Computed values

We ran r2SCAN with half a core hole on an O atom (neighbours Ga at 1.86 Å (which has 4 O), Zn at 1.96 Å (4 O), In at 2.31 Å (6 O), In at 2.35 Å (5 O)) in InGaZnO4 quenched into the amorphous state at 270 K ps⁻¹ (defect-free, quenched sample 3, 1 eV broadening, energy scale calibrated to ZnO's measured peak) (remark: such values missed their lab check; a learned potential made the glass) and found that its photon energy at which the O K-edge absorption cross section first reaches 0.25 Mb is 532.12 eV, its center of mass of the O K-edge XAS spectrum between 528 and 548 eV is 538.60 eV, its energy of the 1st of 4 peaks in the oxygen K-edge X-ray absorption spectrum is 535.6 eV, its position of the 2nd of 4 oxygen K-edge absorption peaks is 537.6 eV, its O K-edge absorption peak energy (3rd of 4 peaks) is 541.4 eV and its E_peak (O K-edge XAS, peak 4 of 4) is 545.6 eV.
We ran r2SCAN with a full core hole on an O atom (neighbours Zn at 2.01 Å (which has 4 O), In at 2.13 Å (5 O), In at 2.15 Å (5 O), Zn at 2.16 Å (4 O); 2.31 Å from the defect) at an O vacancy (charge +2; the missing O was bonded to 2 In, 1 Ga and 1 Zn; nearest metals In at 2.3 Å, In at 2.3 Å, Zn at 2.5 Å, Ga at 2.9 Å and In at 3.3 Å) in amorphous In-Ga-Zn oxide (In:Ga:Zn = 5:1:3) (1 eV broadening, energy scale calibrated to ZnO's measured peak) (remark: such values missed their lab check; a learned potential made the glass; the structure isn't a minimum in HSE06; includes a lasting rearrangement of the glass) and found that its photon energy at which the O K-edge absorption cross section first reaches 0.25 Mb is 530.99 eV, its center of mass of the O K-edge XAS spectrum between 528 and 548 eV is 538.78 eV, its energy of the 1st of 3 peaks in the oxygen K-edge X-ray absorption spectrum is 532.9 eV, its position of the 2nd of 3 oxygen K-edge absorption peaks is 539.3 eV and its O K-edge absorption peak energy (3rd of 3 peaks) is 541.2 eV.